Simulation summary

formula	symmetry	theory	remark	energy of mixing from TaVSi and TiVSi in the P4/nmm structure [meV/atom]
Ta₃TiV₄Si₄	I4mm, #107	DFT (PBEsol)	doubtful	-13.28